Simulation summary

At the a learned potential (on structures that it relaxed and DFT didn't) level, TaNb₂Os₄Ir (P2/m) (ion: Os, by: vacancy, directions: 1) shows an activation energy for Os vacancy hopping (machine-learned force field) of 2.55 eV.